| Compound | Space group | Functional | Result |
|---|---|---|---|
| Tl4Ca5F2 | I4/mmm | r2SCAN+rVV10 | intraband plasma frequency maximised over crystal directions 5.93 eV; plasma frequency anisotropy (ωp,max − ωp,min) 4.28 eV |
| CrNbSc2C3 | Cmcm | r2SCAN+rVV10 | intraband plasma frequency maximised over crystal directions 2.93 eV; plasma frequency anisotropy (ωp,max − ωp,min) 0.65 eV |
| AgTe2 | P-3m1 | r2SCAN+rVV10 | intraband plasma frequency maximised over crystal directions 7.80 eV; in-plane averaged ωp 6.50 eV |
| Zr3Te4 | P63/m | r2SCAN+rVV10 | intraband plasma frequency maximised over crystal directions 1.84 eV; plasma frequency anisotropy ωp,max/ωp,min 1.35 |
| Ca2InN | Cmcm | r2SCAN+rVV10 | intraband plasma frequency maximised over crystal directions 3.96 eV; plasma frequency anisotropy (ωp,max − ωp,min) 3.39 eV |
| LuCoC | P42/mmc | r2SCAN+rVV10 | intraband plasma frequency maximised over crystal directions 2.89 eV; plasma frequency anisotropy (ωp,max − ωp,min) 0.83 eV |
| Pb4TaSe2 | P3m1 | r2SCAN+rVV10 | intraband plasma frequency maximised over crystal directions 6.45 eV; plasma frequency anisotropy (ωp,max − ωp,min) 4.40 eV |
| Mo3Ti2Si3 | I4/m | r2SCAN+rVV10 | intraband plasma frequency maximised over crystal directions 2.77 eV |
| RuScSi | P-62m | r2SCAN+rVV10 | intraband plasma frequency maximised over crystal directions 3.99 eV; plasma frequency anisotropy (ωp,max − ωp,min) 2.97 eV |
| Zr2BaSe4 | P21/m | r2SCAN+rVV10 | intraband plasma frequency maximised over crystal directions 3.41 eV; plasma frequency anisotropy ωp,mid/ωp,min 2.9 |
| IrTe2 | P-3m1 | r2SCAN+rVV10 | intraband plasma frequency maximised over crystal directions 5.47 eV; plasma frequency anisotropy (ωp,max − ωp,min) 1.50 eV |
| AgPd5Se | P4/mmm | r2SCAN+rVV10 | intraband plasma frequency maximised over crystal directions 5.41 eV; plasma frequency anisotropy (ωp,max − ωp,min) 1.16 eV |
| TaHfC2 | P4/nmm | r2SCAN+rVV10 | intraband plasma frequency maximised over crystal directions 5.99 eV; plasma frequency anisotropy (ωp,max − ωp,min) 1.40 eV |
| Ta2Te | P4/nmm | r2SCAN+rVV10 | intraband plasma frequency maximised over crystal directions 2.61 eV; in-plane averaged ωp 2.61 eV |
| Ni3GeTe2 | P63/mmc | r2SCAN+rVV10 | intraband plasma frequency maximised over crystal directions 4.54 eV; in-plane averaged ωp 4.54 eV |
| Y2CoRuI | P63mc | r2SCAN+rVV10 | intraband plasma frequency maximised over crystal directions 2.13 eV; plasma frequency anisotropy ωp,mid/ωp,min 1.7 |
| Pd2Te2I | P-3m1 | r2SCAN+rVV10 | intraband plasma frequency maximised over crystal directions 4.66 eV; in-plane averaged ωp 4.66 eV |
| LuTaCN | P4/nmm | r2SCAN+rVV10 | intraband plasma frequency maximised over crystal directions 5.66 eV; plasma frequency anisotropy (ωp,max − ωp,min) 5.06 eV |
| TiTaTe4 | P2/m | r2SCAN+rVV10 | intraband plasma frequency maximised over crystal directions 4.22 eV; in-plane averaged ωp 4.12 eV |
| IrYC | Pmmm | r2SCAN+rVV10 | intraband plasma frequency maximised over crystal directions 6.33 eV; plasma frequency anisotropy (ωp,max − ωp,min) 4.06 eV |
| IrLaC | P4/mmm | r2SCAN+rVV10 | intraband plasma frequency maximised over crystal directions 9.03 eV; plasma frequency anisotropy (ωp,max − ωp,min) 5.61 eV |
| Ca2PdH5 | I4mm | r2SCAN+rVV10 | intraband plasma frequency maximised over crystal directions 3.78 eV; plasma frequency anisotropy (ωp,max − ωp,min) 3.30 eV |
| WTe2I | Pmmn | r2SCAN+rVV10 | intraband plasma frequency maximised over crystal directions 5.59 eV; plasma frequency anisotropy (ωp,max − ωp,min) 5.00 eV |
| Ga7Rb | R-3m | r2SCAN+rVV10 | intraband plasma frequency maximised over crystal directions 2.98 eV; plasma frequency anisotropy (ωp,max − ωp,min) 2.17 eV |